First-principles data

With rev-vdW-DF2, we obtain for the reaction CoCp2* → Co(cyclo[CCHCHCHCH])(Cp)* + H* on Co/Si-terminated CoSi(100) precovered with 6.4 Cl per nm² (simulation cell of 1.56 nm² in the surface plane) a C-H distance in the transition state (breaking bond) of 1.88 Å, a magnitude of the transition state's imaginary frequency (rigid slab) of 457 cm-1, a net Bader charge on the adsorbate in the transition state of 0.43 e and a zero-point correction to the forward barrier of -0.16 eV.